{"formula": "tetragonal BaWO4", "case": "Zr-for-Ba substitution, 1/4 substitution", "xc": "HSE06", "substitutional energy [eV]": 5.03}
{"formula": "tetragonal BeCu2GeTe4", "sg": "I-4", "case": "neutral Ge self-interstitial, 40 atoms per supercell", "xc": "HSE06", "theoretical highest occupied to lowest unoccupied eigenvalue gap [eV]": 0.629}
{"formula": "orthorhombic Bi2O3", "sg": "Pbcn", "xc": "HSE06", "theoretical band-gap energy [eV]": 2.99, "experiment": "Bi2O3 (α, monoclinic, P21/c): band gap 2.8 eV"}
{"formula": "monoclinic Ir2Al8Ge", "sg": "C2/m", "case": "(010) surface, film thickness 14.2 Å", "xc": "PBEsol", "work function Φ [eV]": 4.36}